Compound & Functional & Remark & Density [g/cm³] & Young's modulus [GPa] & Mean coordination of the cations & Mean bond length [Å] & Formation energy [eV/atom] \\
\hline
Sn$_{0.69}$In$_{0.26}$Zn$_{0.05}$O$_{1.82}$ glass & r²SCAN+rVV10 & a learned potential made the glass & 6.621 & 113 & 5.78 & 2.092 & -1.75 \\